{"formula": "GaAlBSb3", "sg": "C2221, no. 20", "xc": "HSE06@PBE", "theoretical bandgap energy [eV]": 0.99}
{"formula": "CaGe", "sg": "Cmcm", "xc": "PBE+SOC", "theoretical bandgap energy [eV]": 0.00}